Task: estimate the HSE06 result for an oxygen interstitial in α-Al2O3 (R-3c) (charge +2, spin 1, about C1 symmetry, nucleus: O with 1 O at 1.33 Å and 3 Al at 1.88 to 2.18 Å, 1.33 Å from the atom with the most spin) (remark: a lower, rearranged state exists; the ground state is unsure).
Answer: smallest-magnitude principal value of the ¹⁷O hyperfine tensor -0.17 MHz, principal component of A(¹⁷O) with the second-largest magnitude 14.4 MHz, oxygen-17 hyperfine interaction tensor eigenvalue farthest from zero -53.9 MHz and core-polarization contribution to the ¹⁷O isotropic hyperfine coupling constant 19.7 MHz

Q: What does PBE0-D3(BJ) give for gaseous AuF?
A: The coordination bond length Au-F, central atom to ligand is 1.927 Å, the intrinsic atomic orbital charge on the central Au is 0.59 e and the central-atom Au charge from Bader charge analysis is 0.56 e.

Task: estimate the ωB97X-D3(BJ) result for gaseous AlMe(OAc)⁻ (singlet, anion of: (acetato)(methyl)aluminium).
Answer: central atom–ligand distance d(Al–C) 2.040 Å, shortest Al–O bond length (central atom to ligand) 2.107 Å, longest Al–O distance from the central atom to a ligand 2.116 Å, smallest C–Al–O bond angle 93 deg, maximum C–Al–O valence angle 94 deg and angle between two Al–O bonds 62 deg

Task: estimate the ωB97M-V//ωB97X-D3(BJ) result for electron ionization of gaseous Si(GeH3)Cl3 with neutral loss of SiCl3 to leave GeH3⁺ and 2 free electrons (remark: not checked against measurements).
Answer: 0 K thermochemical limit for the reaction 11.07 eV